Computed values

[BLYP] L10 IrV: bulk modulus = 244 GPa
[r2SCAN+D3(BJ)] C10H4N2S2 in P21/c: calculated smallest direct gap = 1.993 eV
[MVS] AuPdV2S4 in No. 149, +1% [0001] uniaxial strain: density of states within about 0.4 eV of the Fermi level = 0.485 states/eV per atom
[WC] D022 Pd3Nb in No. 139: density of states within about 0.2 eV of the Fermi level = 0.482 states/eV per atom, mean Fermi velocity = 4.485 10⁵ m/s